Calculated properties

compound & symmetry & system & functional & remark & equilibrium E_a for Ta-vacancy-assisted diffusion from the ground-state site, Ta-rich [eV] & equilibrium activation energy for diffusion by the Ta vacancy mechanism, relative to its most stable site (C-rich limit) [eV] \\
\hline
tantalum hemicarbide (Ta₂C) & P3̄m1, #164 & dissolved Ni, rich conditions defined by equilibrium with the elemental solids or by vacancy formation energies falling to zero, other intermetallic or compound phases disregarded & PBEsol on r²SCAN geometries & the same calculation in r2SCAN missed its lab check & 8.12 & 7.12 \\